Calculated properties

## tetragonal SnO2 [P42/mnm], rutile-type structure, shear on (010) along [001], other stresses relaxed
RPBE results
true stress in shear at 42% strain: 17.4 GPa
true stress in shear at 45.5% strain: 13.9 GPa

## monoclinic ZrO2 [P21/c], baddeleyite type, a < b < c, β = 99°, shear plane (110), shear direction [001], all other σ_ij = 0
PBEsol results
true stress in shear at 1.4% strain: 1.09 GPa
true stress in shear at 3.5% strain: 2.73 GPa
true stress in shear at 7% strain: 5.44 GPa
true stress in shear at 10.5% strain: 8.04 GPa
true stress in shear at 12.2% strain: 9.22 GPa
true stress in shear at 14% strain: 10.3 GPa

## InP [F-43m], ordered Sn-for-In substitution (1 per 8 In sites), F-43m In7SnP8 cell, zero net charge, (111)[11-2] shear deformation with all other strains free to relax
RPBE results
true stress in shear at 1.4% strain: 0.26 GPa
true stress in shear at 3.5% strain: 0.64 GPa
true stress in shear at 7% strain: 1.18 GPa
true stress in shear at 10.5% strain: 1.65 GPa
true stress in shear at 14% strain: 2.02 GPa
true stress in shear at 17.5% strain: 2.33 GPa

## hexagonal BN [P63mc], hexagonal wurtzite, shear plane (0001), shear direction [1-100], cell otherwise free to deform
r2SCAN results
true stress in shear at 1.4% strain: 4.89 GPa
true stress in shear at 3.5% strain: 12.2 GPa
true stress in shear at 7% strain: 24.1 GPa
true stress in shear at 10.5% strain: 35.4 GPa
true stress in shear at 14% strain: 45.8 GPa
true stress in shear at 17.5% strain: 55.0 GPa